| Crystal | Case | Theory | Remark | Result |
|---|---|---|---|---|
| P6/mmm MgB2(0001) on R-3c Al2O3(0001) | - | r²SCAN+rVV10 | this method failed a lab check: work of separation | work per unit area to separate the interface into two free surfaces 1.50 J m⁻² |
| C in place of Ge at the interface of NiGe(001) on Ge(001) | 1.03×10¹⁴ per cm² | HSE | another sort of site lies lower; the contact is strongly strained; an idealized interface; the same calculation in r2SCAN failed its lab check | interfacial segregation energy (Ge bulk reference) -0.72 eV; segregation energy from bulk NiGe -1.62 eV; ΔE for impurity transfer (bulk Ge → bulk NiGe) 0.90 eV |